DFT results

glassy Ge₃₃.₃₃O₆₆.₆₇ (at.%), B at the Ge position, mean over sites by HSE06 (remark: this method missed its lab check; a learned potential made the glass) => vertical level above valence band (charge 0 to -1) 4.22 eV, vertical level below conduction band (charge 0 to -1) 1.02 eV, vertical level above valence band (charge -1 to 0) 0.72 eV, vertical level below conduction band (charge -1 to 0) 4.51 eV